Li2Ag (R3m), (11-20) surface, 4.4 Å film; PBE; surface energy: 0.53 J/m2